First-principles data

| compound | space group | case | functional | wire-grid pass-axis transmission (365 nm) [%] |
|---|---|---|---|---|
| hexagonal niobium ditelluride | P6$_3$mc, no. 186 | gap: HSE06, wavelength: 365, period: 100, width: 30, height: 300 | Meep, on r²SCAN | 35 |